Computed values

PET-OMAD-S (machine-learned potential) gives a substitutional Sc impurity at the Y site (Sc$_\text{Y}$) in CaYRh$_{4}$Ge$_{4}$ [P4/mmm, tetragonal] (1 in 4) a substitution energy of 0.72 eV.
HSE gives Ca$_{2}$Pd$_{2}$Al$_{4}$SiGe [Amm2, orthorhombic] a calculated E$_{gap}$ of 0.00 eV.
HSEsol predicts that a (101) film of NbRh (about 11 Å thick, with Ta for the outermost Nb) has a work function Φ of 4.63 eV.
HSE gives BaPdGe [P2$_{1}$3, cubic] a calculated E$_{gap}$ of 0.00 eV.